Computed values

With r2SCAN+rVV10, we obtain for Co_3/α-cristobalite SiO2(101), Cl coverage 4.9 per nm² (remark: this method missed its lab check; reactions weren't searched for, so a lower one may exist) a relative energy of the surface-bond-cleaving geometry versus the lowest-lying intact geometry of -2.79 eV.